DFT results

DFT (LDA) predicts that an intermetallic NiCuAl(110) slab (space group #107) (8.2 Å film) (remark: doubtful: it includes the strain energy of another functional's geometry) has a surface energy of 2.01 J/m².
DFT (r2SCAN) predicts that Rh_Ta in anti-CdI2-type Ta2C (1 in 18) has a lattice constant a of 3.104 Å, a lattice constant c of 4.917 Å, a mean distance from the doped site to its 3 nearest neighbours of 2.231 Å and a change in volume per atom of -0.871 %.
SevenNet-l3i5 (machine-learned potential) predicts that S_O (next to 4 Ca) in calcium ruthenium oxide Ca2Ru2O7 (space group #141) (1 in 28) has a substitution energy of 3.30 eV.
mBJ gives the lithium barium bismuth oxide LiBa4Bi3O12 (space group #229) a hole mass (harmonic mean over directions) of 1.501 m_e.
PET-OMat-S (machine-learned potential) gives neutral H_i in lanthanum platinum silicide La2PtSi2 (space group #12) (30-atom cell, from the pure elements) a defect formation energy of -0.66 eV.
DFT (r2SCAN) gives TeSe5 (space group #5) a theoretical widest gap near the Fermi level of 0.497 eV and a theoretical gap between filled and empty levels of 0.497 eV.
PBEsol+SOC predicts that neutral Vac_Mg in magnesium cadmium oxide MgCdO2 (space group #122) (32-atom cell) has a net spin moment of the cell of 1.999 μB, a largest spin moment on one atom of 0.376 μB and a largest orbital moment on one atom, in size of 0.004 μB.
hybrid DFT (HSE06) predicts that the (11-20) surface of CsLiZrF6 (space group P312) (8.2 Å film) has a theoretical smallest direct gap of 6.478 eV.